Within r²SCAN, InAlP2 in space group P-4m2 doped to 1.4×10²¹ cm⁻³ with O on the P sublattice (6.25% of sites) (ordered alloy, periodic array of neutral dopants, at the undoped r2SCAN lattice, no spin-orbit coupling) (remark: not checked against measurements) is found to have a calculated average energy of the lowest majority-spin dopant band in the gap above the VB edge of 0.51 eV, a calculated EIB,bottom − EV for the lowest majority-spin impurity band in the gap of 0.16 eV, a calculated upper edge of the lowest majority-spin in-gap impurity band above the VBM of 0.60 eV, a filling fraction of the lowest in-gap impurity band in the majority spin channel of 100 %, a localization on O of the lowest majority-spin impurity band in the gap of 11 % and a localisation on the atoms neighbouring O of the lowest majority-spin in-gap impurity band of 40 %.

Within LAK on r2SCAN geometries, orthorhombic MgZnO2 (Pmc2₁) doped with Mo at 3.12% of the Mg sites, i.e. 6.6×10²⁰ Mo per cm³ (ordered alloy, periodic array of neutral dopants, at the undoped r2SCAN lattice, site symmetry 1, no spin-orbit coupling) (remark: not checked against measurements; another form is close in energy, and other methods may prefer it) is found to have a calculated average energy of the lowest majority-spin dopant band in the gap above the VB edge of 1.54 eV, a calculated EIB,bottom − EV for the lowest majority-spin impurity band in the gap of 1.43 eV, a calculated upper edge of the lowest majority-spin in-gap impurity band above the VBM of 1.66 eV, a filling fraction of the lowest in-gap impurity band in the majority spin channel of 100 %, a localization on Mo of the lowest majority-spin impurity band in the gap of 75 % and a localisation on the atoms neighbouring Mo of the lowest majority-spin in-gap impurity band of 17 %.